Simulation summary

[r²SCAN] Hf3TaOs2N (hafnium tantalum osmium nitride) (No. 227), (311) slab: specific surface energy = 2.87 J/m2
[r²SCAN] iron mononitride (FeN) (No. 216), (331) slab (remark: may be polar): specific surface energy = 1.75 J/m2
[r²SCAN] Na3Er2IrS6 (sodium erbium iridium sulfide) (No. 12), (131) slab: specific surface energy = 0.56 J/m2
[r²SCAN] Zn2Ga2S5 (zinc gallium sulfide) (No. 4), (100) slab: specific surface energy = 0.34 J/m2
[r2SCAN+rVV10] K2Ba6Ge4Te5 (No. 5), (301) slab (remark: may be polar): specific surface energy = 0.47 J/m2
[r²SCAN] Mn2Ni2Sn3 intermetallic (No. 62), (103) slab: specific surface energy = 1.01 J/m2
[r2SCAN+rVV10] CsTbS2 (cesium terbium sulfide) (No. 166), (10-11) slab: specific surface energy = 0.62 J/m2
[r2SCAN+rVV10] ordered Mg0.75Zn0.25O (No. 221), (110) slab: specific surface energy = 1.83 J/m2
[r2SCAN+rVV10] LaIr2Si2 (I4/mmm), (105) surface: specific surface energy = 1.91 J/m2
[r2SCAN+rVV10] downeyite (selenium dioxide), (301) slab: specific surface energy = 0.43 J/m2
[r²SCAN] Zn3Ti2O7 (zinc titanium oxide) (No. 36), (001) slab (remark: may be polar): specific surface energy = 2.31 J/m2
[r2SCAN+rVV10] Ga5O6N (C2/m), (401) surface: specific surface energy = 1.33 J/m2
[r²SCAN] ScHf3O6 (scandium hafnium oxide) (No. 35), (221) slab: specific surface energy = 1.59 J/m2
[r²SCAN] Ti7Ge16WO48 (No. 1), (100) slab: specific surface energy = 0.64 J/m2
[r²SCAN] K4Li3Tl2Ga3F18 (No. 164), (11-20) slab: specific surface energy = 0.41 J/m2
[r²SCAN] LaDyAl2O6 (lanthanum dysprosium aluminum oxide) (No. 155), (10-14) slab: specific surface energy = 1.50 J/m2
[r2SCAN+rVV10] Li2Ti5B12 (lithium titanium boride) (No. 166), (0001) slab: specific surface energy = 0.30 J/m2
[r²SCAN] Be2GaGeSiN5 (No. 4), (101) slab: specific surface energy = 1.94 J/m2
[r2SCAN+rVV10] Ti2SnSeS4 (No. 14), (100) slab: specific surface energy = 0.19 J/m2
[r²SCAN] Sc5O2N3 (No. 12), (101) slab: specific surface energy = 1.82 J/m2
[r²SCAN] Cu13Be3Ge2 (copper beryllium germanide) (No. 187), (10-10) slab: specific surface energy = 1.17 J/m2
[r²SCAN] β-dicalcium silicate, (10-1) slab: specific surface energy = 1.02 J/m2
[r²SCAN] Pd3AuN (Pm-3m), (211) surface: specific surface energy = 1.45 J/m2
[r2SCAN+rVV10] CsPaO3 (cesium protactinium oxide) (No. 221), (210) slab: specific surface energy = 1.11 J/m2
[r²SCAN] La6Ni2Bi intermetallic (No. 71), (110) slab, ISPIN = 1: specific surface energy = 0.57 J/m2
[r²SCAN] Fr2Pd3Se4 (francium palladium selenide) (No. 69), (001) slab: specific surface energy = 0.07 J/m2
[r²SCAN] Re3Ir4 intermetallic (No. 176), (21-30) slab: specific surface energy = 3.28 J/m2
[r²SCAN] ZrMnAl (Cmcm), (001) surface: specific surface energy = 1.84 J/m2
[r²SCAN] Fe2IrAl2 intermetallic (No. 139), (103) slab: specific surface energy = 2.13 J/m2
[r²SCAN] SrY2Rh9 (R-3m), (02-21) surface: specific surface energy = 1.84 J/m2
[r²SCAN] lithium calcium germanate (Li2CaGeO4) (No. 121), (100) slab: specific surface energy = 1.15 J/m2
[r2SCAN+rVV10] LaSb (P63/mmc), (11-20) surface: specific surface energy = 0.62 J/m2